Calculated properties

Q: What does HSE06 hybrid DFT give for Lu2InGa [P4/mmm]?
A: The calculated band gap is 0.0 eV.

Task: estimate the HSE06 hybrid DFT result for Ta3W6Mo2 [#12].
Answer: calculated band gap 0.0 eV